Calculated properties

## WSSe, neutral S vacancy in a sheet, 36-atom cell
DFT-PBE results
height between the outermost atoms: 3.373 Å
mean outward shift of the defect site's first shell of neighbours: -0.025 Å
largest shift of a host atom: 0.096 Å

## HgZnS2 (11-20) surface (R3m), film thickness 7.9 Å
HSE06@PBE results
ionization energy: 6.57 eV